Simulation summary

According to LAK on r²SCAN geometries, an O atom (bonded to 3 In and 1 Ga; to 1 In, 1 Ga and 1 Zn without the defect; 3.68 Å from the defect) at interstitial H (charge -1; as a hydroxyl; nearest metals Zn at 2.6 Å, In at 2.7 Å, In at 2.7 Å, Ga at 3.0 Å and Ga at 3.3 Å) in underdense amorphous InGaZnO$_4$ of density 5.24 g/cm³ (remark: such values missed their lab check; a learned potential made the glass; metals trap two of the electrons, and in HSE06 such forms are almost never as stable as charge +1; includes a lasting rearrangement of the glass) has a C_Q(¹⁷O) of -2.92 MHz.